Computed values

Pu in Fddd was studied in PBEsol (remark: without LO-TO splitting), where its top zone-centre optical mode equals 209 cm⁻¹. the Ba-Rh-Zn compound BaRh3Zn2 in P6/mmm was studied in r²SCAN+SOC, where its volume per atom equals 18 Å³ per atom.